Simulation summary

Crystal  Symmetry  Case  Functional  Result
spinel magnesium cobaltite  -  -  r²SCAN+U  r2SCAN+U BTE 4ph share of heat-carrying phonon scattering at T = 300 K 1.9 %; r2SCAN+U isotope effect P = κ_pure/κ_nat − 1 on the lattice thermal conductivity at 300 K 1.28 %
Hg2W3O8  P63mc, #186  -  r²SCAN+U  r2SCAN+U BTE 4ph share of heat-carrying phonon scattering at T = 300 K 11.8 %; r2SCAN+U isotope effect P = κ_pure/κ_nat − 1 on the lattice thermal conductivity at 300 K 0.36 %
MnWO4  P2/c  temperature: 300  r²SCAN+U  r2SCAN+U BTE 4ph share of heat-carrying phonon scattering at T = 300 K 5.1 %; thermal-conductivity-weighted median phonon mean free path Λ50 at 300 K (Boltzmann transport, r2SCAN with Hubbard U) 20.8 nm
NiTi2O5  Cmcm, #63  temperature: 300, grain: 4  r²SCAN+U  r2SCAN+U BTE 4ph share of heat-carrying phonon scattering at T = 300 K 7.0 %; thermal-conductivity-weighted median phonon mean free path Λ50 at 300 K (Boltzmann transport, r2SCAN with Hubbard U) 56.9 nm
Zn2Ti3O8  P4332, #212  -  r²SCAN+U  r2SCAN+U BTE 4ph share of heat-carrying phonon scattering at T = 300 K 6.4 %
geikielite (MgTiO3)  R-3  -  r²SCAN+U  r2SCAN+U BTE 4ph share of heat-carrying phonon scattering at T = 300 K 4.4 %
BaNi2F6  Pnma, #62  temperature: 300, grain: 20  r²SCAN+U  r2SCAN+U BTE 4ph share of heat-carrying phonon scattering at T = 300 K 6.7 %; thermal-conductivity-weighted median phonon mean free path Λ50 at 300 K (Boltzmann transport, r2SCAN with Hubbard U) 30.0 nm
Ba3Fe2TeO9  P63/mmc  temperature: 300  r²SCAN+U  r2SCAN+U BTE 4ph share of heat-carrying phonon scattering at T = 300 K 7.4 %; thermal-conductivity-weighted median phonon mean free path Λ50 at 300 K (Boltzmann transport, r2SCAN with Hubbard U) 37.4 nm
MgTa2O6 (magnesium tantalate)  Pc, #7  -  r²SCAN+U  r2SCAN+U BTE 4ph share of heat-carrying phonon scattering at T = 300 K 5.5 %
MgFeBr4  R-3m, #166  -  r²SCAN+U+rVV10  r2SCAN+U BTE 4ph share of heat-carrying phonon scattering at T = 300 K 11.6 %; thermal-conductivity-weighted median phonon mean free path Λ50 at 300 K (Boltzmann transport, r2SCAN with Hubbard U) 11.0 nm
SnVO4  I41md  temperature: 300  r²SCAN+U  r2SCAN+U BTE 4ph share of heat-carrying phonon scattering at T = 300 K 22.2 %; thermal-conductivity-weighted median phonon mean free path Λ50 at 300 K (Boltzmann transport, r2SCAN with Hubbard U) 8.4 nm
In2MoO6  P42/mnm  -  r²SCAN+U  r2SCAN+U BTE 4ph share of heat-carrying phonon scattering at T = 300 K 7.4 %
Ag2CuGeO4  C2/m, #12  temperature: 300  r²SCAN+U  r2SCAN+U BTE 4ph share of heat-carrying phonon scattering at T = 300 K 15.7 %; thermal-conductivity-weighted median phonon mean free path Λ50 at 300 K (Boltzmann transport, r2SCAN with Hubbard U) 27.1 nm
Bi2Ga2Al2O9  Pbam  -  r²SCAN+U  r2SCAN+U BTE 4ph share of heat-carrying phonon scattering at T = 300 K 5.0 %
Gd3CuO6  P-1, #2  temperature: 300  r²SCAN+U  r2SCAN+U BTE 4ph share of heat-carrying phonon scattering at T = 300 K 17.6 %; thermal-conductivity-weighted median phonon mean free path Λ50 at 300 K (Boltzmann transport, r2SCAN with Hubbard U) 16.5 nm
BaGa2O(PO4)2  C2, #5  -  r²SCAN+U  r2SCAN+U BTE 4ph share of heat-carrying phonon scattering at T = 300 K 8.5 %
ScV2O6  P1, #1  temperature: 300  r²SCAN+U  r2SCAN+U BTE 4ph share of heat-carrying phonon scattering at T = 300 K 5.0 %; thermal-conductivity-weighted median phonon mean free path Λ50 at 300 K (Boltzmann transport, r2SCAN with Hubbard U) 19.5 nm; r2SCAN+U isotope effect P = κ_pure/κ_nat − 1 on the lattice thermal conductivity at 300 K 0.03 %
Fe2WO6  P42/mnm, #136  temperature: 300  r²SCAN+U  r2SCAN+U BTE 4ph share of heat-carrying phonon scattering at T = 300 K 10.3 %; thermal-conductivity-weighted median phonon mean free path Λ50 at 300 K (Boltzmann transport, r2SCAN with Hubbard U) 33.0 nm
Sr4Cu2O7  P21/c  -  r²SCAN+U  r2SCAN+U BTE 4ph share of heat-carrying phonon scattering at T = 300 K 7.0 %
NiAsO3  P-1  temperature: 300  r²SCAN+U  r2SCAN+U BTE 4ph share of heat-carrying phonon scattering at T = 300 K 5.1 %; thermal-conductivity-weighted median phonon mean free path Λ50 at 300 K (Boltzmann transport, r2SCAN with Hubbard U) 38.3 nm
scheelite-type barium tungstate  I41/a, #88  -  r²SCAN+U  r2SCAN+U BTE 4ph share of heat-carrying phonon scattering at T = 300 K 9.0 %; r2SCAN+U isotope effect P = κ_pure/κ_nat − 1 on the lattice thermal conductivity at 300 K 0.32 %
LaMoO3  Pnma  -  r²SCAN+U+rVV10  r2SCAN+U BTE 4ph share of heat-carrying phonon scattering at T = 300 K 7.0 %; thermal-conductivity-weighted median phonon mean free path Λ50 at 300 K (Boltzmann transport, r2SCAN with Hubbard U) 44.5 nm
Li3Mn2Cl8  P2/c, #13  temperature: 300  r²SCAN+U+rVV10  r2SCAN+U BTE 4ph share of heat-carrying phonon scattering at T = 300 K 13.9 %; thermal-conductivity-weighted median phonon mean free path Λ50 at 300 K (Boltzmann transport, r2SCAN with Hubbard U) 9.1 nm
AlWO4  C2/m, #12  -  r²SCAN+U  r2SCAN+U BTE 4ph share of heat-carrying phonon scattering at T = 300 K 2.0 %; r2SCAN+U isotope effect P = κ_pure/κ_nat − 1 on the lattice thermal conductivity at 300 K 0.96 %